formula & space group & system & theory & remark & ¹²⁵Te isotropic hyperfine parameter a [MHz] & anisotropic ¹²⁵Te hyperfine constant b (A∥ = a + 2b) [MHz] \\
\hline
diamond cubic Si & Fd-3m & Pt on Si's site next to Te on Si's site, charge +1, spin 1/2, about Cs symmetry, nucleus: Te with 3 Si at 2.57 Å and 1 Pt at 2.59 Å, part of the defect, 2.59 Å from the atom with the most spin & r2SCAN on HSE06 geometries & rough, as it's sensitive to the k-mesh; the isotropic part lacks core polarization; in a test radical the isotropic part was over 25% off the all-electron value & 76.3 & 7.08 \\